First-principles data

the gas-phase silylation reaction BCl3 + SiH2Cl2 → BCl2SiHCl2 + HCl was studied in PW6B95-D3(BJ)//ωB97X-D3(BJ) (remark: not checked against measurements), where its activation enthalpy at 298 K (from separated reactants, singlet path) equals 178.3 kJ/mol.

Within ωB97M(2)//PBE0-D3(BJ), the gas-phase reaction AlH2(N(CH3)2) → AlH3 + CH3NCH2 (remark: the same calculation in ωB97M-V missed its lab check on main-group barriers; the saddle lies below the separated products) is found to have an activation enthalpy at 298 K (one step) of 165.0 kJ/mol.

the gas-phase reaction Pb(OtBu)2 → Pb(OH)(OtBu) + Me2C=CH2 was studied in CCSD(T)//PBE0-D3(BJ) (remark: not checked against measurements), where its activation enthalpy at 298 K (one step) equals 245.0 kJ/mol.

the gas-phase reaction Al(dmap)I2 → Al(CH3N(CH2)CH2CH(CH3)O)I + HI (dmap: 1-dimethylamino-2-propoxide) was studied in RPBE//PBE0-D3(BJ) (remark: the same calculation in ωB97M-V missed its lab check on main-group barriers; a bond opens before this saddle, over an unknown barrier), where its activation enthalpy at 298 K (one step) equals 231.1 kJ/mol.

the gas-phase reaction SiHMe(OEt)2 → SiHMe(OH)(OEt) + C2H4 was studied in r²SCAN-D4//PBE0-D3(BJ) (remark: not checked against measurements), where its activation enthalpy at 298 K (one step) equals 242.9 kJ/mol.

Within r²SCAN-D4//ωB97X-D3(BJ), the gas-phase reaction HfCp2Cl2 + Si(O)(OSiH3)2 → Hf(OSi(OSiH3)2(cyclo[CHCHCHCHCH]))CpCl2 (second reactant: a molecular model of a silanone, which is an Si=O; surface modeled: silica) (remark: not checked against measurements) is found to have an activation enthalpy at 298 K (from separated reactants, singlet path) of 29.3 kJ/mol.

Within PBE0-D3(BJ)//ωB97X-D3(BJ), H + MoBr4 → HBr + MoBr3 (abstraction, gas phase) (remark: the same calculation in ωB97M-V missed its lab check on activation energies) is found to have an activation enthalpy at 298 K (from separated reactants, quartet path) of 2.0 kJ/mol.

the gas-phase reaction GeCl3(NiPr2) → GeCl3(NHiPr) + propene was studied in ωB97M-V//PBE0-D3(BJ) (remark: not checked against measurements), where its activation enthalpy at 298 K (one step) equals 280.2 kJ/mol, its Gibbs energy of activation at 298 K and 1 bar (one step) equals 277 kJ/mol, its Gibbs energy of activation at 500 K and 1 bar (one step) equals 276 kJ/mol and its Gibbs energy of activation at 700 K and 1 bar (one step) equals 275 kJ/mol.